Crystal	Space group	Case	Functional	Remark	Specific surface energy [J/m^2]
Rh5Cr	No. 65	(010)-oriented surface, 22.4 Å thin film	r²SCAN+rVV10	doubtful: it includes the strain energy of another functional's geometry	2.85
La6ZnIn	I4/mmm	(100) surface, 13.2 Å film	r²SCAN+SOC	doubtful: it includes the strain energy of another functional's geometry	0.69
Ta2MoCrN4	P-6m2	(11-20) surface, 7.1 Å film	DFT (PBEsol)	-	2.72
rocksalt ThC	-	(001)-oriented surface, 7.9 Å thin film	rev-vdW-DF2	doubtful: it includes the strain energy of another functional's geometry	1.18
ZnSiSb2	No. 122	(110)-oriented surface, 10.7 Å thin film	hybrid DFT (HSE06)	doubtful: it includes the strain energy of another functional's geometry	0.60
SnPb4SeTe4	No. 166	(11-20)-oriented surface, 4.5 Å thin film	DFT-LDA	doubtful: it includes the strain energy of another functional's geometry	0.33
InGa2Al3P6	C2	(100) surface, 11.7 Å film	N12-SX	doubtful: it includes the strain energy of another functional's geometry	0.91
GaAuZr	No. 62	(001)-oriented surface, 11.8 Å thin film	hybrid DFT (HSE06)	doubtful: it includes the strain energy of another functional's geometry	2.10
NiSc	No. 221	(110)-oriented surface, 4.4 Å thin film	DFT-LDA	-	1.45
KBH4	P42/nmc	(100) surface, 11.6 Å film	MACE-MPA-0 (machine-learned potential)	-	0.33
Hf3P	No. 63	(010)-oriented surface, 5.1 Å thin film	hybrid DFT (HSE06)	doubtful: it includes the strain energy of another functional's geometry	2.02
CoNiInSb	P21	(001) surface, 15.3 Å film	HSE12s+SOC	doubtful: it includes the strain energy of another functional's geometry	0.13